Simulation summary

crystal, system, functional, remark, bond length O-O [Å], bond length O-C [Å], hydrogen-bond length from H to its acceptor (accepted from O) [Å], height above the adsorbate-free surface's top heavy atom [Å]
hydroxyl-covered (0001) face of alpha-Al2O3 bearing 15.3 bridged OH groups per square nanometre, "O atom (in C4H10AlO3; bonded to O and C; accepting an H bond from O) of the adsorbed product of the step O-AlEt2* + O3 → O-AlEt(CH2CH2-OOOH)* (earlier: AlEt3 monomer binds at O-H and loses Et as C2H6), adsorbed at a surface density of 0.73 × 10¹⁴ per cm²", r2SCAN+rVV10, the product may have lower forms, 1.42, 1.47, 1.83, 2.5